## SnF4(001), top Sn atom (originally bonded to 6 F) carrying 3 I (the surface has 3 F fewer), 1.65 nm² cell
r2SCAN+rVV10 results
remark: a state may be metastable
QTAIM charge of the Sn atom: 1.71 e
total Bader charge of the ligands: -0.52 e
outward atomic displacement of Sn: 1.80 Å
shortest tin–surface bond length: 2.07 Å
remaining surface coordination of the Sn atom, ligands excluded: 2

## Al2SbAs [P-4m2], tin substitutional on antimony, alloy with an ordered atomic arrangement
r2SCAN+rVV10 results
remark: this charge state isn't settled
net atomic charge of Sn from Bader analysis, defect charge state +1: -1.32 e

## InAl3As4 [P-43m], tin substitutional on arsenic, alloy with an ordered atomic arrangement
r²SCAN results
remark: this charge state isn't settled
net atomic charge of Sn from Bader analysis, defect charge state +1: -1.26 e